Computed values

HSE06 run on HfZrO4 (space group Pc), Al on Hf's site next to Ta on Hf's site, an ordered alloy finished: net spin magnetic moment m_s at defect charge +1 = 1 Bohr magnetons, net spin magnetic moment m_s at defect charge 0 = 0 Bohr magnetons, net spin magnetic moment m_s at defect charge -1 = 1 Bohr magnetons